Simulation summary

Crystal, Space group, Functional, Spectral width of the hyperbolic regime [eV], ⟨ε_2^inter⟩ (800–2500 nm)
LaPd₂Sn₂, No. 139, DFT (r2SCAN), 0.00, 19